We ran PBEsol on orthorhombic AgCoRuNb [Pmmm] and found that its density of states within about 0.4 eV of the Fermi level is 0.713 states/eV per atom, its spin polarisation near the Fermi level is -43.69 % and its largest spin moment on one atom is 0.800 μB.
We ran HSE06 on Al substituting for Ge in GaGe2Bi [I-42d] (1 in 16) and found that its density of states within about 0.4 eV of the Fermi level is 0.119 states/eV per atom.
When monoclinic Hf<sub>6</sub>N<sub>5</sub> [C2/m] is calculated with PBEsol, the density of states within about 0.4 eV of the Fermi level is 0.341 states/eV per atom.
When the point defect H<sub>i</sub> (q = 0) in tetragonal Ir<sub>4</sub>TiLa<sub>2</sub>Ge<sub>3</sub> [P-4m2] (30-atom cell) is calculated with HSE06, the density of states within about 0.4 eV of the Fermi level is 0.476 states/eV per atom.